First-principles data

[EV93] AlGa2B3N2P4 [Cm]: hole eff. mass (directional harmonic avg.) = 0.384 m0
[r2SCAN] SnCdAgNaO4 [I-4]: hole eff. mass (directional harmonic avg.) = 2.896 m0
[PBEsol] KIn3F4 [Pm]: hole eff. mass (directional harmonic avg.) = 0.862 m0, max. Γ phonon freq. (computed cell) = 247.6 1/cm
[r2SCAN] LiSb3O4F2 [Amm2] (remark: doubtful): hole eff. mass (directional harmonic avg.) = 2.196 m0
[WC] GeSSe [I212121]: hole eff. mass (directional harmonic avg.) = 1.207 m0
[MS-B86bl] Cs4SSe [P4/mmm] (remark: doubtful): hole eff. mass (directional harmonic avg.) = 2.748 m0
[EV93] Ba4RhAsCl2 [P2/m] (remark: doubtful): hole eff. mass (directional harmonic avg.) = 1.345 m0
[MGGAC] PbSnMg2PAs3 [P1]: hole eff. mass (directional harmonic avg.) = 0.291 m0
[HLE16] Ag2CdSiS3Se [Cm]: hole eff. mass (directional harmonic avg.) = 1.393 m0
[vdW-DF2] Ga5P4Sb [Cm] (remark: doubtful): hole eff. mass (directional harmonic avg.) = 0.164 m0
[r2SCAN+D3(BJ)] AlGa3P3Sb [R3m] (remark: doubtful: the gap is so narrow that the bands may be inverted): hole eff. mass (directional harmonic avg.) = 0.196 m0
[r2SCAN] BeLiAs [P63mc]: hole eff. mass (directional harmonic avg.) = 0.231 m0